DFT results

Compound & System & Method & Remark & Molecular adsorption energy (negative if bound) [eV] \\
\hline
amorphous SiO$_2$ with 4.1 OH/nm² & (ethylcyclopentadienyl)(pyrrolyl)ruthenium adsorbed on a full inhibitor layer of (dimethylamino)trimethylsilane (bound by SiMe3(NMe2) + H* → SiC3H9* + C2H7N; 2.8 per nm²), supercell area of 1.45 nm² & optB88-vdW//r²SCAN+rVV10 & not checked against measurements; one patch of a glass that a learned potential made; the slab has a lower form & -0.85 \\
amorphous Si3N4 with 4.3 NH2 and 4.3 NH per nm² & bis(ethylcyclopentadienyl)ruthenium adsorbed on a full inhibitor layer of pinacolborane (bound by HBpin + H* → BC6H12O2* + H2; 1.7 per nm²), 1.16 nm² cell & rev-vdW-DF2//r²SCAN+rVV10 & not checked against measurements; one patch of a glass that a learned potential made; the slab has a lower form & -0.65 \\
bare Ru(10-10) & MoCl5 adsorbed, 0.92 nm² cell & r²SCAN+rVV10 & r2SCAN+rVV10's magnetism here may be an artefact & -7.35 \\
Cu (111), bare & dicobalt hexacarbonyl tert-butylacetylene adsorbed on a full inhibitor layer of aniline (bound by aniline → C6H6N* + ½ H2; 5.4 per nm²), supercell area of 1.48 nm² & rev-vdW-DF2//r²SCAN+rVV10 & not checked against measurements & -0.59 \\
amorphous HfO$_2$ with 6.7 OH/nm² & tris(cyclopentadienyl)lanthanum adsorbed on a full inhibitor layer of (dimethylamino)trimethylsilane (bound by SiMe3(NMe2) + H* → SiC3H9* + C2H7N; 2.5 per nm²), supercell area of 1.19 nm² & ωB97M-V//r²SCAN+rVV10 & not checked against measurements; one patch of a glass that a learned potential made & -1.30 \\
amorphous Al$_2$O$_3$ with 7.2 OH/nm² & MoCl5 adsorbed on a full inhibitor layer of 1,2-ethanedithiol (bound by ethanedithiol + OH* → C2H5S2* + H2O; 2.7 per nm²), supercell area of 1.11 nm² & r²SCAN+rVV10 & not checked against measurements; one patch of a glass that a learned potential made; the reference layer relaxed to a lower form; the slab has a lower form & -1.34 \\
W (110), bare & H2O adsorbed on a full inhibitor layer of ethanethiol (bound by EtSH → C2H5S* + ½ H2; 6.1 per nm²), supercell area of 1.48 nm² & RPBE//r²SCAN+rVV10 & r2SCAN+rVV10 missed its lab check on layers' densities and losses & 0.01 \\
bare TiN(100) slab & tricarbonyl(trimethylenemethane)ruthenium adsorbed on a full inhibitor layer of diethyl disulfide (bound by Et2S2 → 2 C2H5S*; 2.8 per nm²), less one molecule per cell,, supercell area of 1.78 nm² & r²SCAN+rVV10 & not checked against measurements & -0.83 \\
amorphous WO3 with 4.1 OH per nm² (a model of tungsten's native oxide) & H2 adsorbed on a full inhibitor layer of butylphosphonic acid (bound by BuPO3H2 + OH* → PC4H10O3* + H2O; 1.4 per nm²), 1.46 nm² cell & r²SCAN+rVV10 & this method missed its lab check on layers' densities and losses; one patch of a glass that a learned potential made & -0.10 \\
model native oxide of Mo: a-MoO$_3$, 4.1 OH nm⁻² & tricarbonyl(trimethylenemethane)ruthenium adsorbed on a full inhibitor layer of aniline (bound by aniline + OH* → C6H6N* + H2O; 2.7 per nm²), supercell area of 1.46 nm² & HSE06-D3(BJ)//r²SCAN+rVV10 & not checked against measurements; one patch of a glass that a learned potential made & -0.86 \\
native cobalt oxide, modelled as wurtzite CoO(0001) with 5.7 bridging OH/nm² & HfCl4 adsorbed on a full inhibitor layer of butylphosphonic acid (bound by BuPO3H2 → PC4H10O3* + H*; 2.8 per nm²), less one molecule per cell,, supercell area of 1.40 nm² & HSE06-D3(BJ)//r²SCAN+rVV10 & not checked against measurements; includes a rearrangement of the surface & -3.27 \\
Mo (110), bare & AlCl3 adsorbed on a full inhibitor layer of aniline (bound by aniline → C6H6N* + ½ H2; 2.6 per nm²), supercell area of 1.54 nm² & rev-vdW-DF2//r²SCAN+rVV10 & not checked against measurements & -1.62 \\
ZnO(0001) (wurtzite, hydroxylated, bridging OH 5.6/nm²) & bis(cyclopentadienyl)ruthenium adsorbed, supercell area of 1.08 nm² & optB88-vdW//r²SCAN+rVV10 & not checked against measurements; the polar slab has an unscreened field & -0.79 \\
monoclinic ZrO$_2$($\bar{1}$11), hydroxylated (4.5 bridging OH per nm²) & MoCl5 adsorbed on a full inhibitor layer of butylphosphonic acid (bound by BuPO3H2 + OH* → PC4H10O3* + H2O; 4.5 per nm²), supercell area of 1.33 nm² & rev-vdW-DF2//r²SCAN+rVV10 & not checked against measurements; the reference layer relaxed to a lower form & -0.57 \\
Si(100)-(2×1), with one OH and one H on each dimer, and every OH on the same side of the row & tetrakis(ethylmethylamido)hafnium adsorbed, 1.18 nm² cell & ωB97M-V//r²SCAN+rVV10 & not checked against measurements; crowded by its periodic images & -1.34 \\